Calculated properties

Task: estimate the r²SCAN+rVV10 result for the potassium thorium chloride K2ThCl6 (I4/mmm) (substrate: Si(001)).
Answer: misfit strain for the best simple lattice match to Si(001) 17.9 % and minimum matching area on Si(001) within 2% lattice mismatch 118 Å²